Computed values

| Compound | Space group | Functional | Incompressibility [GPa] |
|---|---|---|---|
| tetragonal La-Zn-Al compound La3Zn2Al | P4/mmm | GGA-PBEsol | 52 |